Computed values

* isolated system of one neutral copper atom and one neutral yttrium atom, lowest electronic state found: scalar-relativistic r2SCAN highest occupied molecular orbital energy at a separation of 1.2 Å -3.69 eV, highest occupied molecular orbital energy at a separation of 1.3 Å -3.64 eV, highest occupied molecular orbital energy at a separation of 1.4 Å -3.54 eV, highest occupied molecular orbital energy at a separation of 1.5 Å -3.40 eV, highest occupied molecular orbital energy at a separation of 1.6 Å -3.23 eV, highest occupied molecular orbital energy at a separation of 1.8 Å -3.43 eV